Simulation summary

At the GGA-PBEsol level, CuCoS2 (P2_1/m) shows a volume of 15.5 Å³/atom.